{"compound": "non-crystalline InGaZnO4", "system": "Ga atom (bonded to 4 O; 3.55 Å from the defect) at an O vacancy (charge 0; the missing O was bonded to 3 In and 1 Zn; nearest metals In at 1.7 Å, Zn at 1.7 Å, In at 2.3 Å, In at 2.6 Å and Ga at 3.6 Å)", "method": "r2SCAN", "remark": "not checked against measurements; a learned potential made the glass; with the core hole its sign may differ", "Ga 1s binding energy shift without final-state effects, relative to the Ga average in the defect-free film [eV]": -0.32, "initial-state Ga 1s core-level binding energy shift relative to the same atom in the defect-free structure [eV]": 0.10}